single H2O inserted as an intact molecule or an OH pair into an a-InGaZnO₄ model cooled at 3 K/ps, at a site beside a void where it rests at charge 0 as two hydroxyls, with O bonded to In at 2.18 Å, In at 2.31 Å, Zn at 2.38 Å, and O bonded to Zn at 2.05 Å, In at 2.12 Å, In at 2.38 Å, Fermi level at the conduction band minimum, against water vapour by DFT-r2SCAN (remark: a learned potential made the glass; not checked against measurements, and a related check on crystals missed; without dispersion; one site in one model) -> formation energy (charge 0) -0.64 eV
Al(CH₃)₂ on Al/Ni-terminated NiAl(110) with preadsorbed Cp (3.7 nm⁻²), surface cell area 1.64 nm² by rev-vdW-DF2 (remark: this method missed its lab check on clean surfaces; an adsorbed state may be short-lived) -> formation energy (against Al(s), CH4(g) and H2(g)) 0.91 eV
atomic H adsorbed on Al/Sc-terminated Al3Sc(111) by RPBE//rev-vdW-DF2 (remark: the same calculation in rev-vdW-DF2 missed its lab check) -> formation energy (against H2(g)) -0.30 eV
adsorbed RhHF₅ on Al/Rh-terminated RhAl(110) by RPBE//rev-vdW-DF2 (remark: the same calculation in rev-vdW-DF2 missed its lab check; the surface itself rearranges; some starts fell apart, so it may be short-lived) -> formation energy (against Rh(s), HF(g) and H2(g)) 1.75 eV